Computed values

Calculations on the Ca(In) defect in bixbyite indium oxide (charge +1, spin 1, on the In site with 6 O at a mean 2.18 Å, about Ci symmetry, nucleus: In with 5 O at 2.08 to 2.21 Å, 2.55 Å from the atom with the most spin, mean of 2 alike) with r2SCAN on HSE06 geometries (remark: a lower, rearranged state exists; the isotropic part lacks core polarization) yield a ¹¹⁵In isotropic hyperfine constant of -97.0 MHz and a b(¹¹⁵In) (A∥ = a + 2b) of -1.19 MHz.